DFT results

compound, space group, theory, DOS near E_F (about ±0.4 eV) [states/eV per atom], mixing enthalpy with respect to Pm-3m SrNbO3 and Pm-3m BaNbO3 [meV per atom]
BaSr2Nb3O9, P-3m1, PBEsol, 0.237, 1.568